Formula	Symmetry	Theory	Energy of formation [eV/atom]
Se7Sn5	P21/m	r2SCAN	-0.4
Mg4S6Si	Cc	r2SCAN	-1.4
Al3C3Sc	P63/mmc	HSE06	-0.5
O4Rb4Ti	P-1	r2SCAN	-2.2
AsLiSr	Pnma	r2SCAN	-1.2
Ba3Ga2Ge2	Immm	r2SCAN	-0.7
O10Sn3Ti2	P-421m	r2SCAN	-2.4
BaIn3Pd	I4mm	r²SCAN+rVV10	-0.6